r2SCAN run on diamond cubic Si (Fd-3m), interstitial C next to interstitial H, charge +1, Cs symmetry, local vibrational mode: the 3rd highest of 7, a bend or wag of H across its bond to C finished: harmonic wavenumber = 986 cm-1, harmonic wavenumber (64-site cell, one k-point) = 976 cm-1, harmonic wavenumber (¹³C in place of ¹²C at the defect's C) = 982 cm-1
ωB97X-D3(BJ) run on gaseous ClNO2⁺, doublet, in loosely held pieces, cation of: nitryl chloride finished: harmonic wavenumber (mode 1 of 6 in ascending order) = 98 cm-1, harmonic wavenumber (mode 2 of 6 in ascending order) = 110 cm-1, harmonic wavenumber (mode 3 of 6 in ascending order) = 618 cm-1, harmonic wavenumber (mode 4 of 6 in ascending order) = 666 cm-1, harmonic wavenumber (mode 5 of 6 in ascending order) = 1500 cm-1, harmonic wavenumber (mode 6 of 6 in ascending order) = 2504 cm-1